Computed values

harmonic transition-state theory on r2SCAN+rVV10//rev-vdW-DF2 run on transfer of a cyclo[CCHCHCHCH] ligand from Nb(cyclo[CCHCHCHCH])(CO)4* to the Si-terminated NbSi2(10-12) surface, leaving Nb(CO)4* (remark: the same calculation in rev-vdW-DF2 missed its lab check on barriers; the surface itself rearranges) finished: log10 of the forward rate constant in s⁻¹ (200 °C) = 3.2, log10 of the forward rate constant in s⁻¹ (300 °C) = 5.4, log10 of the forward rate constant in s⁻¹ (400 °C) = 6.9, log10 of the backward rate constant in s⁻¹ (300 °C, per site at unit coverages) = -4.1
HSE06 on r2SCAN geometries run on amorphous In-Ga-Zn-O (In:Ga:Zn = 1:3:2), O atom (bonded to 2 Ga and 1 Zn; 2.66 Å from the defect) at an O vacancy holding one H (charge +1; as H on metal; the missing O was bonded to 2 In, 1 Ga and 1 Zn; nearest metals In at 2.1 Å, In at 2.2 Å, Ga at 2.2 Å, Zn at 2.6 Å and Zn at 3.6 Å) (remark: such values missed their lab check; a learned potential made the glass) finished: quadrupole coupling C_Q of ¹⁷O = -3.11 MHz